DFT results

formula; space group; system; method; result; experiment
WMoTe4; Cm, No. 8; 3 GPa; PBE+D3(BJ); softest optical mode frequency at q = 0 (negative if unstable) 73.81 cm⁻¹; -
WC-type tantalum mononitride; -; (0001) in-plane biaxial strain of +1.5%; PBE+SOC; theoretical E_gap 0.00 eV; unstrained TaN (ε, hexagonal B35): band gap = 0 eV (a metal, no gap)
PbFI; -; sheet; SevenNet-l3i5 (machine-learned potential); softest optical mode frequency at q = 0 (negative if unstable) 36.85 cm⁻¹; -
Au; Fm-3m; -; r²SCAN; "electronic density of states near the Fermi level (within about 0.2 eV) 0.269 states/eV per atom; average v_F 14.18 10⁵ m/s"; -